Simulation summary

compound  symmetry  system  functional  result
Na2HgSe2  I4/mmm, No. 139  -0.8% (001) biaxial strain  DFT (r2SCAN)  out-of-plane strain ε_⊥ for the (001) orientation 0.147 %
Rb2PdF5  P4/mmm, No. 123  at p = 5 GPa  DFT-PBEsol  volume 16.3 Å³/atom
ordered AlP0.5As0.25Sb0.25  P-42m, No. 111  -  PET-OMAD-S (machine-learned potential)  Hill shear modulus 35.86 GPa; E_VRH 91.78 GPa; c11 102.6 GPa; c12 54.26 GPa; c13 52.77 GPa; c33 100.5 GPa
Ca2PdN2  I4/mmm, No. 139  -  r2SCAN-L  E_form -0.67 eV atom⁻¹